Calculations on AlB2-type HfB2 (P6/mmm) (+2.25% biaxial strain in the (10-10) plane) with HSE06 (remark: without LO-TO splitting) yield a highest Γ-point phonon frequency of 835 1/cm.